DFT results

| crystal | system | theory | remark | segregation energy relative to a substitutional site in bulk RhAl (negative = favorable segregation) [eV] |
|---|---|---|---|---|
| aluminum atom replacing rhodium at the Σ3 [1-10](112) symmetric tilt grain boundary in RhAl of CsCl type | substituting on the most compressed Rh site, one antisite atom per 0.87 nm² | r2SCAN | not checked against measurements | -0.21 |